HSE06 gives cadmium germanium nitride [I-4m2, no. 119] an enthalpy of formation of 0.90 eV per atom.
r2SCAN+D3(BJ)+SOC gives the Ta-Ti compound Ta3Ti5 [P4/mmm, no. 123] an atomic volume of 17.0 Å3/atom.
MS1 gives HfZr3CN3 [Pmm2] an enthalpy of formation of -1.60 eV per atom.
PBE0 gives copper gallium diselenide [I-42d, no. 122] (on the lattice of CuInSe2) a calculated band gap of 1.61 eV. In experiments on unstrained CuGaSe2 (chalcopyrite, I-42d), the band gap is 1.7 eV (298 K).
rev-vdW-DF2 predicts that BaZrAsPO8 [Cm, no. 8] (remark: doubtful: it includes the strain energy of another functional's geometry) has an enthalpy of formation of -2.65 eV per atom.
r2SCAN predicts that SrMg2CuGa [I4mm] has an atomic volume of 23.1 Å3/atom.
PBEsol gives the Ir-Ni-Co-Al compound Ir2NiCoAl4 [Cmmm, no. 65] (remark: without LO-TO splitting) a maximum zone-center phonon frequency (no LO-TO splitting) of 444 cm^-1.
r2SCAN predicts that hexagonal gallium nitride has a highest zone-center phonon frequency of the computed cell of 696.7 cm^-1.
PBEsol predicts that AgSbAs2 [I-42d, no. 122] has an arithmetic mean of the Voigt and Reuss shear moduli of 17.20 GPa, an E_VRH of 47.07 GPa, a c11 of 73.34 GPa, a c12 of 54.66 GPa, a c13 of 51.18 GPa and a c33 of 74.47 GPa.
PBEsol predicts that NbTiSi [P-62m] has a DOS near E_F (about ±0.2 eV) of 0.827 states/eV per atom, an arithmetic mean of the Voigt and Reuss shear moduli of 94.21 GPa, an E_VRH of 240.8 GPa, a c11 of 303.2 GPa, a c12 of 117.3 GPa and a c13 of 131.4 GPa.
r2SCAN predicts that the W-Ni compound WNi2 [Immm, no. 71] has an atomic volume of 12.1 Å3/atom.
HSE06 predicts that Nb2Mo [I4/mmm] has a DOS near E_F (about ±0.2 eV) of 0.764 states/eV per atom and an average electron speed at the Fermi level of 6.024 10⁵ m/s.